Q: What does PET-OMat-S (machine-learned potential) give for AgTi2As3 [P-4m2]?
A: The GH is 27.51 GPa, the isotropic Young's modulus in the Voigt–Reuss–Hill (VRH) scheme is 75.92 GPa, the single-crystal elastic constant C11 is 149.0 GPa, the single-crystal elastic constant C12 is 104.6 GPa, the single-crystal elastic constant C13 is 69.86 GPa and the single-crystal elastic constant C33 is 161.6 GPa.

Q: What does TM give for Hf6N2O [P-31m] (at 2.5 GPa)?
A: The mean atomic volume is 14.9 A^3/atom.

Q: What does GGA-PBEsol give for B2Al4P3As3 [P3m1] (remark: doubtful: the gap is so narrow that the bands may be inverted)?
A: The electron effective mass m* is 0.19 m0.

Task: estimate the r²SCAN+SOC result for Na2AgTlCl6 [R3].
Answer: mean atomic volume 25.1 A^3/atom

Q: What does r²SCAN+D3(BJ) give for SrCdSn2O6 [R3] (remark: doubtful: it includes the strain energy of another functional's geometry)?
A: The mixing enthalpy with respect to R-3 CdSnO3 and R-3 SrSnO3 is -1.206 meV atom⁻¹.

Q: What does AM05 give for BaSr2CaSe4 [P2/m]?
A: The formation energy is -1.99 eV per atom.

Task: estimate the LDA result for Ca2BiBr [R-3m] (+2% uniaxial deformation along [0001], cell otherwise fixed) (remark: without LO-TO splitting).
Answer: ω_max(Γ) 210 cm^-1

Task: estimate the optB88-vdW result for Ag2Au2TeSe [Cmm2].
Answer: calculated electronic band gap 0.63 eV

Q: What does HSE give for Cd6Zn2SSe7 [P3m1]?
A: The calculated direct band gap is 1.603 eV and the directional harmonic mean hole mass ⟨1/mh*⟩⁻¹ is 0.381 m0.

Q: What does PET-OMat-S (machine-learned potential) give for Fe3PdP [Pm-3m] (remark: without LO-TO splitting)?
A: The ω_max(Γ) is 538 cm^-1.

Q: What does DD-RSH-CAM give for ordered Ga0.875Al0.125S [P3m1] ([11-20] axis strained uniaxially by +1%)?
A: The calculated direct band gap is 3.168 eV.

Q: What does r²SCAN give for TiMo [Amm2]?
A: The N(E) within ~0.2 eV of EF is 1.017 states/eV per atom.